Computed values

O interstitial near the amorphous HfO₂/amorphous SiO₂ interface (1.8 Å into the amorphous HfO2 from interface 2, bonded to 4 Hf at charge +2, bonded to 2 Hf + 1 Si at charge -2) was studied in TASK (remark: one site in one model; a metastable level in HSE06; includes a wider rearrangement of the stack; the defect moves or rebonds away from this site; not converged with the cell's size; the same calculation in HSE06 missed its lab check), where its thermodynamic charge-state transition energy (+2/+1) measured from the valence band top of amorphous HfO₂ equals 0.70 eV, its thermodynamic charge-state transition energy (+1/0) measured from the valence band top of amorphous HfO₂ equals 0.31 eV and its thermodynamic charge-state transition energy (0/-1) measured from the valence band top of amorphous HfO₂ equals 0.85 eV.
Within r2SCAN, interstitial H near the interface of amorphous HfO2 on amorphous Al2O3 (2.3 Å into the amorphous HfO2 from interface 2, bonded to 1 O at charge +1, bonded to 2 Hf at charge -1) (remark: one site in one model; its depth differs with its charge; the same calculation in HSE06 missed its lab check) is found to have a thermodynamic charge-state transition energy (+1/-1) measured from the valence band top of amorphous HfO₂ of 2.95 eV.